Calculated properties

HSE06 on r²SCAN geometries run on a-In–Ga–Zn–O with cation ratio In:Ga:Zn = 1:4:1, O atom (bonded to 3 Ga; 3.95 Å from the defect) at an O vacancy (charge +2; the missing O was bonded to 1 Ga and 2 Zn; nearest metals Ga at 2.2 Å, Zn at 2.4 Å, Zn at 2.6 Å, Ga at 3.2 Å and Ga at 3.5 Å) (remark: such values missed their lab check; a learned potential made the glass; includes a lasting rearrangement of the glass) finished: quadrupole coupling C_Q of ¹⁷O = 5.97 MHz
r²SCAN molecular dynamics run on aluminium antimonide (#216), primary knock-on aluminum atom, one 9.95 eV recoil event along [0.27 -0.77 1] in a 144-atom cell at 0 K, 4-fold coordinated by Sb, launched 48° from the vector to a bonded neighbour, initial line of flight passing 1.1 Å from the Al atom 4.2 Å ahead finished: kinetic energy of the struck atom (at 3.98 fs) = 9.56 eV, kinetic energy of the struck atom (at 5.34 fs) = 9.27 eV, kinetic energy of the struck atom (at 8.13 fs) = 8.55 eV, kinetic energy of the struck atom (at 11.05 fs) = 7.72 eV, kinetic energy of the struck atom (at 17.32 fs) = 6.60 eV, kinetic energy of the struck atom (at 23.91 fs) = 6.46 eV
DD-RSH-CAM run on YAG (Y3Al5O12) (Ia-3d), B on Y's site (remark: this charge state isn't settled) finished: distance from the B atom to its nearest neighbour, O (charge +4) = 1.39 Å, displacement of the B atom from the lattice site (charge +4) = 1.24 Å, distance from the B atom to its nearest neighbour, O (charge +3) = 1.48 Å, displacement of the B atom from the lattice site (charge +3) = 1.02 Å
binary-encounter-Bethe (BEB) theory on Hartree-Fock orbitals with an ωB97M-V threshold run on gaseous GaCl3(NH3), name: amminetrichlorogallium (remark: this method missed its lab check) finished: peak total electron-impact ionization cross section = 14.6 Å²
HSE06 run on alpha-Al2O3 (R-3c), Ge on Al's site next to a vacancy of O, net spin 0 μB at charge +1 and 1 μB at charge 0 (remark: such values missed their lab check) finished: emission width at 0 K (electron capture at charge +1) = 0.75 eV, emission width at 0 K (hole capture at charge 0) = 0.72 eV
rev-vdW-DF2 run on clean Al(111), band of the rock of CH3 bonded to C (4 modes per cell) at the reacting site after the step Ru(dmbd)(CO)3 → Ru(dmbd)(CO)2* + CO* (dmbd = 2,3-dimethylbutadiene), 1.1 nm² supercell (remark: such values missed their lab check in r2SCAN+rVV10; the product may have lower forms) finished: harmonic wavenumber (intensity-weighted mean) = 993 cm-1
r²SCAN+rVV10 run on a-C:H with 36 at.% H (modeled as C96H54), reaction C=C + HBr → C(Br)-CH of one molecule with one C=C bond, at one 1.32 Å bond picked as typical, with the attacked C bonded to 3 C, and the double bond's other C to 3 C at angles of 116° and 126° to the bond, before the molecule comes (remark: the glass is a bond-switching model) finished: Bader charge of the attacked C = 0.12 e, Bader charge of the double bond's other C = -0.22 e
r²SCAN-D4/SMD//B3LYP-D4 run on aqueous cleavage of the Ge-O bond of GeH(GeH3)2-OH (a cluster model of germanium) by acid hydrolysis with H3O⁺, 3 additional explicit water molecules, 1 M etchant, associative mechanism (remark: this method missed its lab check) finished: Gibbs energy of the reactant complex relative to the separated reactants (25 °C) = 16.6 kJ/mol, Gibbs energy of the intermediate relative to the separated reactants (adduct, 25 °C) = 22.2 kJ/mol, Gibbs energy of the product complex relative to the separated reactants (25 °C) = 18.1 kJ/mol
r²SCAN+rVV10//rev-vdW-DF2 run on the reaction Cu(hfac)(cod)* → Cu(hfac)* + cod* on Al-terminated θ-CuAl2(001) precovered with 1.6 CH3CH(CH2)CH3 per nm², 1.83 nm² cell, cod: 1,5-cyclooctadiene, hfac: hexafluoroacetylacetonate (remark: the same calculation in rev-vdW-DF2 missed its lab check on clean surfaces' barriers; the surface itself rearranges; an adsorbed state may be short-lived; it may split as it lands; the layer has a lower arrangement that the search missed; the saddle has no imaginary mode on a rigid slab; the layer rearranges into a lower form than its reference; further bonds break past the saddle) finished: activation barrier from the adsorbed reactant = 1.43 eV
r²SCAN run on amorphous In-Ga-Zn oxide (In:Ga:Zn = 2:3:1), O atom (bonded to 1 In, 1 Ga and 1 Zn; 2.84 Å from the defect) at interstitial H (charge -1; as H on metal; nearest metals In at 1.7 Å, Zn at 2.7 Å, Zn at 2.9 Å, Ga at 3.3 Å and Ga at 3.8 Å) (remark: not checked against measurements; a learned potential made the glass; usually not the lowest form at this charge; includes a lasting rearrangement of the glass; without the cell's charged background, about 0.2 eV higher per unit of positive charge; with the core hole its sign may differ) finished: initial-state O 1s binding-energy shift (relative to its element's mean in the defect-free film) = -0.69 eV, initial-state O 1s binding-energy shift (relative to the same atom without the defect) = -0.38 eV
HISS run on O interstitial near the amorphous HfO2/amorphous InGaZnO4 interface, 6.1 Å into the amorphous InGaZnO4 from interface 1, bonded to 1 In + 1 O + 1 Zn at charge 0, bonded to 3 Ga + 1 In at charge -2 (remark: one site in one model; the same calculation in HSE06 missed its lab check) finished: effective correlation energy U (charge -1) = -1.62 eV
CCSD(T)//ωB97X-D3(BJ) run on the gas-phase dissociation Mg(OEt)2 → Mg(OEt) + OEt (remark: not checked against measurements; a structure keeps a stray imaginary mode) finished: bond dissociation energy at 0 K = 4.15 eV